First-principles data

Carbon incorporated on the silicon sublattice (C$_{Si}$) in quartz (O$_{2}$Si) [No. 154] (N↑ − N↓ equivalent to 1 μB at q = -1 and 0 μB at q = -2) was studied in DD-r2SCAN (remark: it has rearranged away from the named sites; one charge is never the lowest (negative U); the same atoms are lower as another defect), where its double acceptor level (-1/-2) above E$_{v}$ equals 9.30 eV and its double acceptor level (-1/-2) below E$_{c}$ equals 1.28 eV.
Within optB88-vdW//rev-vdW-DF2, the elementary step cyclo[C(CHCH$_{2}$)CHCHCHCH]* + O* -> cyclo[C(CHCH)CHCHCHCH]* + OH* on the Ru(10$\bar{1}$1) surface (remark: the same calculation in rev-vdW-DF2 missed its lab check) is found to have an activation barrier with respect to the separately adsorbed reactants of 1.43 eV.
the polar o-phase of HfO$_{2}$ (Pca2₁) (-3% biaxial strain in the (001) plane of the film) was studied in r²SCAN (remark: not checked against measurements), where its computed electronic band gap equals 4.91 eV.
Arsenic incorporated on the zinc sublattice (As$_{Zn}$) in B4 OZn (charge state +1, free-carrier scattering neglected, directionally averaged) was studied in r2SCAN + T-matrix and Boltzmann transport (remark: this method missed its lab check on dopants that give free carriers; the defect's scattering is probably a little low), where its κ$_{ph}$ (T = 300 K, n$_{def}$ = 1 × 10¹⁷ cm⁻³) equals 48.0 W/m·K, its phononic thermal conductivity at 300 K with 1 × 10¹⁸ defects per cubic centimeter equals 47.3 W/m·K, its κ$_{L}$ at 300 K with 1 × 10¹⁹ defects/cm³ equals 42.2 W/m·K, its lattice thermal conductivity at 300 K for a defect concentration of 1 × 10²⁰ cm⁻³ equals 24.6 W/m·K and its phonon heat conductivity for 1 × 10²¹ defects per cubic centimeter at 300 K equals 8.12 W/m·K.